As in place of one Si atom 4.4 Å below the Si-terminated tetragonal MoSi2(112) surface by rev-vdW-DF2 -> height of As above the clean surface's top atoms -4.33 Å, displacement of As from the lattice site 0.02 Å, distance from As to the nearest Mo 2.58 Å, distance from As to the nearest Si 2.68 Å, Bader charge of As -0.43 e, largest displacement of a host atom 0.15 Å
arsenic replacing one host atom in the outermost plane of the ruthenium (101̄0) surface by rev-vdW-DF2 -> height of As above the clean surface's top atoms 0.04 Å, displacement of As from the lattice site 0.04 Å, distance from As to the nearest Ru 2.63 Å, Bader charge of As -0.15 e, largest displacement of a host atom 0.10 Å